Computed values

HSE06-D3(BJ)//r2SCAN+rVV10 run on 2×1-reconstructed Si(001), otherwise H-terminated, reaction SiH2Cl2(g) → SiH2Cl* + Cl* (dissociative adsorption; SiH2Cl goes to the Ge atom and Cl to the Si atom) at the two atoms of one dimer (bare Si and bare Ge), slab model with a 2.36 nm² lateral cell (remark: r2SCAN+rVV10 missed its lab check on barriers) finished: activation barrier (from the adsorbed state) = 0.12 eV, transition-state energy (relative to the separated reactants) = -0.44 eV, reverse barrier = 1.83 eV, overall barrier (largest rise from any state to a later one) = 0.12 eV
RPBE//r2SCAN+rVV10 run on α-quartz SiO2(0001) surface with 9.7 geminal OH groups per nm², etch step (*O)2SiF2 + COF2(g) → (*O)SiF3 + *OCOF (COF2 breaking the Si-O back bond), simulation box with 1.44 nm² in-plane area (remark: r2SCAN+rVV10 missed its lab check on barriers) finished: activation barrier (from the adsorbed state) = 3.45 eV, transition-state energy (relative to the separated reactants) = 3.49 eV, reverse barrier = 1.71 eV, overall barrier (largest rise from any state to a later one) = 3.49 eV
HSE06-D3(BJ)//r2SCAN+rVV10 run on bare Si(100) with tilted surface dimers in a p(2×2) arrangement, etch step (*Si)2(*SiBr)SiBr → (*Si)2SiBr2 + *Si (Br moving from its neighbour; once the site has reacted with 1 Br2), periodic surface cell, 1.18 nm² in area (remark: r2SCAN+rVV10 missed its lab check on barriers) finished: activation barrier = 1.72 eV
r2SCAN+rVV10 run on amorphous Si3N4 with 4.3×10¹⁴ cm⁻² NH2 and 4.3×10¹⁴ cm⁻² NH, reaction C2H3O2* + H* → CH4 + CO2* at a full inhibitor layer of acetic acid (bound by AcOH + NH2* → C2H3O2* + NH3; 4.3 per nm²), 1.16 nm² of surface per supercell (remark: this method missed its lab check on layers' densities and losses; its edge-sharing tetrahedra may be unusually reactive; one patch of a glass that a learned potential made; the slab has a lower form) finished: activation barrier = 3.80 eV, reaction energy (to the adsorbed products) = 0.31 eV, reaction energy (to the separated products) = 0.43 eV, desorption energy of the gaseous product = 0.12 eV